DFT results

## amorphous SiO2 film surface with an areal OH density of 4.1/nm², reaction O-H* + HfCp2Cl2 → O-Hf(C5H5)2Cl* + HCl (HfCp2Cl2 = dichlorobis(cyclopentadienyl)hafnium) at a full inhibitor layer of acetic acid (bound by AcOH + OH* → C2H3O2* + H2O; 3.4 per nm²), less one molecule per cell,, 1.45 nm² cell, gas at 10 Pa
transition-state theory on r2SCAN+rVV10 results
remark: not checked against measurements; an unconfirmed saddle; one patch of a glass that a learned potential made; the separated products may be too high; the slab has a lower form; with estimated vibrations
log10 of the site-normalized net reaction rate in s⁻¹ at 150 °C, with competing channels neglected: -3.0
log10 of the site-normalized net reaction rate in s⁻¹ at 250 °C, with competing channels neglected: -2.9
log10 of the site-normalized net reaction rate in s⁻¹ at 350 °C, with competing channels neglected: -2.8

## amorphous Si3N4 film surface with NH2 and NH site densities of 4.3 and 4.3 nm⁻², respectively, reaction N-H* + MoO2(acac)2 → N-MoO(OH)(acac)2* (MoO2(acac)2 = bis(acetylacetonato)dioxomolybdenum), 2.33 nm² cell, gas at 10 Pa
transition-state theory on HSE06-D3(BJ)//r2SCAN+rVV10 results
remark: r2SCAN+rVV10 missed its lab check on sticking probabilities; its edge-sharing tetrahedra may be unusually reactive; one patch of a glass that a learned potential made; the product can fall back, so it assumes a further step that takes 1 s; the slab has a lower form; with estimated vibrations
log10 of the site-normalized net reaction rate in s⁻¹ at 150 °C, with competing channels neglected: -6.0
log10 of the site-normalized net reaction rate in s⁻¹ at 250 °C, with competing channels neglected: -7.8
log10 of the site-normalized net reaction rate in s⁻¹ at 350 °C, with competing channels neglected: -9.1
log10 of the site-normalized net reaction rate in s⁻¹ at 450 °C, with competing channels neglected: -10.1

## bare TiN(100), reaction Mo(PhEt)2 → Mo(PhEt)* + PhEt* (Mo(PhEt)2 = bis(ethylbenzene)molybdenum) at a full inhibitor layer of pyridine (bound by pyridine → C5H4N* + ½ H2; 4.5 per nm²), less one molecule per cell,, 1.78 nm² cell, gas at 10 Pa
transition-state theory on optB88-vdW//r2SCAN+rVV10 results
remark: not checked against measurements; a structure isn't fully relaxed; from a constrained structure, not a true saddle; the final products' energy is unknown; with estimated vibrations
log10 of the site-normalized net reaction rate in s⁻¹ at 150 °C, with competing channels neglected: -53.9
log10 of the site-normalized net reaction rate in s⁻¹ at 250 °C, with competing channels neglected: -43.9
log10 of the site-normalized net reaction rate in s⁻¹ at 350 °C, with competing channels neglected: -37.1

## bare Ru(0001) slab, reaction [C6H5N]H* + SiH(NMe2)3 → [C6H5N]SiH(NMe2)2* + HNMe2 (SiH(NMe2)3 = tris(dimethylamino)silane) at a full inhibitor layer of aniline (bound by aniline → C6H6N* + ½ H2; 1.9 per nm²), 1.57 nm² cell, gas at 10 Pa
transition-state theory on r2SCAN+rVV10 results
remark: not checked against measurements; other bonds change too; with estimated vibrations
log10 of the site-normalized net reaction rate in s⁻¹ at 150 °C, with competing channels neglected: -5.0
log10 of the site-normalized net reaction rate in s⁻¹ at 250 °C, with competing channels neglected: -4.8
log10 of the site-normalized net reaction rate in s⁻¹ at 350 °C, with competing channels neglected: -4.7

## amorphous Al2O3 film surface with an areal OH density of 7.2/nm², reaction Mo(MeCp)(CO)2(NO) → Mo(MeCp)(CO)(NO)* + CO (Mo(MeCp)(CO)2(NO) = dicarbonyl(methylcyclopentadienyl)(nitrosyl)molybdenum) at a full inhibitor layer of bis(dimethylamino)dimethylsilane (bound by SiMe2(NMe2)2 + H* → SiC4H12N* + C2H7N; 1.8 per nm²), 1.11 nm² cell, gas at 10 Pa
transition-state theory on rev-vdW-DF2//r2SCAN+rVV10 results
remark: not checked against measurements; an unconfirmed saddle; one patch of a glass that a learned potential made; the slab has a lower form; with estimated vibrations
log10 of the site-normalized net reaction rate in s⁻¹ at 150 °C, with competing channels neglected: -22.9
log10 of the site-normalized net reaction rate in s⁻¹ at 250 °C, with competing channels neglected: -19.1
log10 of the site-normalized net reaction rate in s⁻¹ at 350 °C, with competing channels neglected: -16.4

## bare W(110), reaction Hf(OtBu)4 → Hf(OtBu)3* + OtBu* (Hf(OtBu)4 = tetrakis(tert-butoxo)hafnium) at a full inhibitor layer of acetic acid (bound by AcOH → C2H3O2* + ½ H2; 7.4 per nm²), 1.48 nm² cell, gas at 10 Pa
transition-state theory on rev-vdW-DF2//r2SCAN+rVV10 results
remark: not checked against measurements; a surface atom is drawn up, over an unknown barrier; from a constrained structure, not a true saddle; the final products' energy is unknown; the inhibitors move aside, over an unknown barrier; with estimated vibrations
log10 of the site-normalized net reaction rate in s⁻¹ at 150 °C, with competing channels neglected: -100.6
log10 of the site-normalized net reaction rate in s⁻¹ at 250 °C, with competing channels neglected: -82.8
log10 of the site-normalized net reaction rate in s⁻¹ at 350 °C, with competing channels neglected: -70.6